DFT results

crystal & space group & system & functional & remark & effective mass of electrons [m_0] \\
\hline
SnS$_2$O$_6$ & Pa$\bar{3}$ & - & optB86b-vdW & - & 0.36 \\
CrSBr & - & sheet & PW91 & doubtful & 0.43 \\
tungstenite (WS$_2$) & P6$_3$/mmc & (0001) biaxial strain, ε = -1.5% & r²SCAN+rVV10 & - & 0.50 \\
SrAl2SnO6 & R32 & - & DFT-PBEsol & - & 0.24 \\
InGaSe$_2$ & R3m & - & PBE+D3 & - & 0.08 \\
Mg$_2$CdZn$_3$O$_6$ & Cm & (001) biaxial strain, ε = -0.5% & DFT-PBE & doubtful: the differences between the cells may be largely numerical noise or rounding & 0.20 \\
YGa$_3$N$_4$ & Pc & constrained to the InGa$_3$N$_4$ lattice & DFT-PBE & - & 0.22 \\
Zr$_6$TiGeO$_{16}$ & C2 & (001) biaxial strain, ε = -3.6% & DFT (r2SCAN) & doubtful & 9.15 \\
In$_5$Al$_2$N$_7$ & C2 & biaxially strained by +1.6% in the (001) plane, cell otherwise fixed & rev-vdW-DF2 & - & 0.07 \\
Pb$_2$SnTiO$_6$ & P4/mmm & - & DFT-PBEsol & doubtful & 0.71 \\
Ca4AsBiO & I4mm & - & DFT-PBE & - & 0.25 \\
ScAlO$_3$ & C2/m & - & DFT (LDA) & - & 1.28 \\
SrCaSn$_2$O$_6$ & P4/mmm & - & LDA+U & - & 0.23 \\
Ge5SiN8 & I-4 & +2% biaxial strain in the (001) plane, other dimensions held & DFT-PBEsol & - & 0.23 \\
SrZnO$_2$ & Pnma & - & DFT-PBE & - & 0.31 \\
Al$_2$PAs & P3m1 & +3.6% shear deformation between [0001] and [1$\bar{1}$00] & DFT-PBEsol & doubtful & 0.36 \\
ScInN$_2$ & P3m1 & - & DFT-PBE & - & 0.20 \\
YInTe$_2$Cl$_2$ & - & 2D slab & GLLB-SC & - & 0.88 \\
LiGaO2 & P4/mmm & - & DFT (LDA) & - & 0.21 \\
GaAlP$_2$ & R3m & +1.2% shear deformation between [0001] and [1$\bar{1}$00] & DFT-PBE & doubtful: the cell may not be fully relaxed & 0.27 \\
SnCdO$_2$ & P4mm & - & r²SCAN+D3(BJ) & - & 0.37 \\
InGa2BN4 & Cm & - & LAK & - & 0.23 \\
O3-NaCoO$_2$ & R$\bar{3}$m & +3% axial strain in the [1$\bar{1}$00] direction & DFT (LDA) & - & 1.09 \\
W$_3$MoO$_{12}$ & P4/mmm & - & LAK & doubtful & 0.26 \\
AlScTa$_2$O$_8$ & P2 & - & GLLB-SC & - & 1.74 \\
YInN$_2$ & R$\bar{3}$m & - & DFT-PBEsol & - & 0.18 \\
Li$_3$InF$_6$ & Fm$\bar{3}$m & - & GLLB-SC & - & 0.85 \\
SnSi4Ge5 & Cm & - & DFT-PBEsol & doubtful: the gap is so narrow that the bands may be inverted & 0.25 \\
Hf$_3$ZrO$_8$ & I$\bar{4}$2m & constrained to the Hf$_3$TiO$_8$ lattice & r²SCAN+SOC & - & 0.94 \\
Mg$_3$Zn$_2$O$_5$ & C2/m & (001) biaxial strain, ε = -0.8% & DFT-PBE & - & 0.28 \\
BaSrHfPbO$_6$ & F$\bar{4}$3m & - & PW91 & - & 0.30 \\
Ba$_2$HfZrO$_6$ & P4/mmm & at 6 gigapascals & DFT-PBEsol & - & 0.47 \\